| Compound | Space group | Case | Method | Remark | Result |
|---|---|---|---|---|---|
| WN | No. 186 | (0001)-plane biaxial strain: +2% | MACE-MPA-0 (machine-learned potential) | - | strain energy per atom 10.70 meV/atom; mean in-plane normal stress in the tension-positive convention 6.250 GPa |
| HfTi₂V₂N₅ | No. 160 | (0001)-plane biaxial strain: -1.6% | GFN1-xTB (tight binding) | doubtful: it relaxed to a cell whose proportions differ from the given one's by over 8% | strain energy per atom 6.817 meV/atom; mean in-plane normal stress in the tension-positive convention -8.386 GPa |
| SrHfSb₂Te₂ | No. 99 | (100)-plane biaxial strain: -1.5% | PBEsol | doubtful | strain energy per atom 2.685 meV/atom |
| NaSr2LaTi4O12 | P-42m | -1.6% biaxial strain in the (001) plane | PBE | - | strain energy per atom 6.104 meV/atom; mean in-plane normal stress in the tension-positive convention -4.983 GPa |
| Ca₂Br₃Cl | No. 6 | ε_[001] = +2.4%, uniaxial | MACE-MPA-0 (machine-learned potential) | - | strain energy per atom 1.017 meV/atom; uniaxial stress (tension positive) 0.436 GPa |
| SnGeSi₄N₈ | No. 6 | under biaxial strain of -3% in the (001) plane, other dimensions fixed | GFN1-xTB (tight binding) | - | strain energy per atom 24.75 meV/atom; mean in-plane normal stress in the tension-positive convention -11.86 GPa |
| Sn₃GeSi₂ | No. 156 | (10-10)-plane biaxial strain: +1% | PBEsol | - | strain energy per atom 1.775 meV/atom; mean in-plane normal stress in the tension-positive convention 1.139 GPa |
| 2H-WSe₂ | - | (0001)-plane biaxial strain: -1.2% | LDA | - | strain energy per atom 4.836 meV/atom; mean in-plane normal stress in the tension-positive convention -3.094 GPa |
| Na₆Cl₅Br | No. 65 | (010)-plane biaxial strain: -1.5% | PBE | - | strain energy per atom 2.364 meV/atom; mean in-plane normal stress in the tension-positive convention -0.886 GPa |
| Pb₃Ti₂SnO₉ | No. 99 | (001)-plane biaxial strain: -2.4% | PBEsol | - | strain energy per atom 1.655 meV/atom; mean in-plane normal stress in the tension-positive convention -1.028 GPa |
| rhombohedral Sb | R-3m | +2% biaxial strain in the (0001) plane, other dimensions held | PBE+D3 | - | strain energy per atom 9.229 meV/atom; mean in-plane normal stress in the tension-positive convention 2.269 GPa |
| SrMnBi₂ | No. 119 | +2.25% uniaxial deformation along [110], cell otherwise fixed | MACE-MPA-0 (machine-learned potential) | - | strain energy per atom 2.694 meV/atom; uniaxial stress (tension positive) 1.217 GPa |
| CsRbCl₈ | No. 7 | (100)-plane biaxial strain: -1.5% | MACE-MPA-0 (machine-learned potential) | - | strain energy per atom 0.429 meV/atom; mean in-plane normal stress in the tension-positive convention -0.137 GPa |
| wurtzite InP | P63mc | -3% biaxial strain in the (11-20) plane | GFN1-xTB (tight binding) | - | strain energy per atom 17.15 meV/atom; mean in-plane normal stress in the tension-positive convention -3.397 GPa |
| Pb₆SnS₇ | No. 148 | ε_[11-20] = -3%, uniaxial | PBE | - | strain energy per atom 4.825 meV/atom; uniaxial stress (tension positive) -1.858 GPa |
| Al3PAs2 | Imm2 | +1% uniaxial strain along [010] | GFN1-xTB (tight binding) | - | strain energy per atom 0.567 meV/atom; uniaxial stress (tension positive) 0.834 GPa |
| GaAl₂N₃ | No. 8 | +3% uniaxial deformation along [100], cell otherwise fixed | PBE | - | strain energy per atom 9.955 meV/atom; uniaxial stress (tension positive) 9.656 GPa |
| Al₄P₂BiSb | No. 25 | ε_[010] = +1.2%, uniaxial | MACE-MPA-0 (machine-learned potential) | - | strain energy per atom 0.769 meV/atom; uniaxial stress (tension positive) 0.806 GPa |
| In2Al3P5 | Imm2 | -1% biaxial strain in the (100) plane | PBEsol | - | strain energy per atom 2.168 meV/atom; mean in-plane normal stress in the tension-positive convention -1.566 GPa |
| Ta₃TiC₄ | No. 47 | ε_[010] = +1.5%, uniaxial | PBE | - | strain energy per atom 4.845 meV/atom; uniaxial stress (tension positive) 9.385 GPa |
| HfSn₃Se₈ | No. 121 | (001)-plane biaxial strain: -1.5% | PET-OMAD-S (machine-learned potential) | - | strain energy per atom 3.738 meV/atom; mean in-plane normal stress in the tension-positive convention -1.683 GPa |
| In₃AsSb₂ | No. 44 | under biaxial strain of +2.25% in the (001) plane, other dimensions fixed | PET-OMAD-S (machine-learned potential) | - | strain energy per atom 9.485 meV/atom; mean in-plane normal stress in the tension-positive convention 1.970 GPa |
| Li₄PCl | No. 166 | (0001)-plane biaxial strain: -1.5% | PBEsol | - | strain energy per atom 2.378 meV/atom; mean in-plane normal stress in the tension-positive convention -1.258 GPa |
| GaAlO₃ | No. 8 | (001)-plane biaxial strain: -0.8% | PET-MAD-S 1.6 (machine-learned potential) | - | strain energy per atom 1.510 meV/atom; mean in-plane normal stress in the tension-positive convention -3.107 GPa |